Calculated properties

According to transition-state theory on RPBE//r2SCAN+rVV10, the etch step (*Ge)2(*GeH)Ge(NH2) + HF(g) → (*Ge)2GeF(NH2) + *GeH2 (HF breaking the Ge-Ge dimer bond) on Ge(100)-(2×1), with one H on each dimer atom (1.28 nm² cell) (remark: r2SCAN+rVV10 missed its lab check on barriers; a higher saddle may lie on the way) has a log10 of the rate of crossing the barrier in s⁻¹ (from the gas at 1 Torr, per free site, 250 °C) of -7.0, a log10 of the rate of crossing the barrier in s⁻¹ (from the gas at 1 Torr, per free site, 600 °C) of -2.8, a log10 of the rate constant of crossing the barrier in s⁻¹ (from the adsorbed state, 25 °C) of -10.8, a log10 of the rate constant of crossing the barrier in s⁻¹ (from the adsorbed state, 250 °C) of -0.4 and a log10 of the rate constant of crossing the barrier in s⁻¹ (from the adsorbed state, 600 °C) of 5.2.
At the transition-state theory on HSE06-D3(BJ)//r2SCAN+rVV10 level, the reaction O-WF3(OH)2* + H2O → O-WF2(OH)3* + HF (co-reactant's ligand exchange; following O-H* + WF6 → O-WF5* + HF and then O-WF5* + H2O → O-WF4(OH)* + HF and then O-WF4(OH)* + H2O → O-WF3(OH)2* + HF; the grafted W is bonded to one O of the surface) on (101) face of α-cristobalite (SiO<sub>2</sub>) bearing 4.9 single silanols (≡Si–OH) per square nanometre (1.63 nm² supercell) (remark: r2SCAN+rVV10 missed its lab check on barriers; a higher saddle may lie on the way) shows a log10 of the rate of crossing the barrier in s⁻¹ (from the gas at 1 Torr, per free site, 100 °C) of -4.2, a log10 of the rate of crossing the barrier in s⁻¹ (from the gas at 1 Torr, per free site, 200 °C) of -3.0, a log10 of the rate of crossing the barrier in s⁻¹ (from the gas at 1 Torr, per free site, 300 °C) of -2.2, a log10 of the rate of crossing the barrier in s⁻¹ (from the gas at 1 Torr, per free site, 400 °C) of -1.7, a log10 of the rate constant of crossing the barrier in s⁻¹ (from the adsorbed state, 100 °C) of -3.6 and a log10 of the rate constant of crossing the barrier in s⁻¹ (from the adsorbed state, 200 °C) of -0.3.
According to transition-state theory on HSE06-D3(BJ)//r2SCAN+rVV10 with a CCSD(T) cluster correction, the etch step (*N)2(*NH)Si(CF3) + HF(g) → (*N)2(*NH)SiF + CHF3(g) (HF replacing CF3) on β-Si3N4(0001) with 6.0 NH2 and 6.0 NH per nm² (1.50 nm² cell) (remark: r2SCAN+rVV10 missed its lab check on barriers; a higher saddle may lie on the way; a lower path may exist) has a log10 of the rate of crossing the barrier in s⁻¹ (from the gas at 1 Torr, per free site, 25 °C) of -36.1, a log10 of the rate of crossing the barrier in s⁻¹ (from the gas at 1 Torr, per free site, 250 °C) of -18.9, a log10 of the rate of crossing the barrier in s⁻¹ (from the gas at 1 Torr, per free site, 600 °C) of -9.6, a log10 of the rate constant of crossing the barrier in s⁻¹ (from the adsorbed state, 25 °C) of -34.3, a log10 of the rate constant of crossing the barrier in s⁻¹ (from the adsorbed state, 250 °C) of -13.4 and a log10 of the rate constant of crossing the barrier in s⁻¹ (from the adsorbed state, 600 °C) of -2.2.
According to transition-state theory on RPBE//r2SCAN+rVV10, the etch step (*Ge)(*Si)(*SiH)GeH + HF(g) → (*Ge)(*SiH)GeHF + *SiH (HF breaking the Ge-Si back bond) on Si0.5Ge0.5(100)-(2×1), with one H on each dimer atom (at the Ge that starts bonded to H at 1.54, Si at 2.40, Si at 2.46 and Ge at 2.44 Å, whose 2.40 Å bond breaks, 1.22 nm² cell) (remark: r2SCAN+rVV10 missed its lab check on barriers; one random arrangement of the alloy) has a log10 of the rate of crossing the barrier in s⁻¹ (from the gas at 1 Torr, per free site, 25 °C) of -26.2, a log10 of the rate of crossing the barrier in s⁻¹ (from the gas at 1 Torr, per free site, 250 °C) of -13.5 and a log10 of the rate of crossing the barrier in s⁻¹ (from the gas at 1 Torr, per free site, 600 °C) of -6.7.
According to transition-state theory on r2SCAN+rVV10, the etch step Br2(g) → Br (on a further Si) + Br (on the site's own Si), with the surface's Si-Si parted, and Si-H formed (the first reaction of Br2 near the Si-H end group's bond of (*Si)(*SiH)2SiH) on H-Si(110) surface with each top Si atom singly terminated (1.25 nm² surface cell) (remark: this method missed its lab check on barriers; a lower path may exist; another bond may react more easily) has a log10 of the rate of crossing the barrier in s⁻¹ (from the gas at 1 Torr, per free site, 25 °C) of -6.3, a log10 of the rate of crossing the barrier in s⁻¹ (from the gas at 1 Torr, per free site, 250 °C) of -2.3, a log10 of the rate of crossing the barrier in s⁻¹ (from the gas at 1 Torr, per free site, 600 °C) of -0.1, a log10 of the rate constant of crossing the barrier in s⁻¹ (from the adsorbed state, 25 °C) of -0.4, a log10 of the rate constant of crossing the barrier in s⁻¹ (from the adsorbed state, 250 °C) of 5.4 and a log10 of the rate constant of crossing the barrier in s⁻¹ (from the adsorbed state, 600 °C) of 8.5.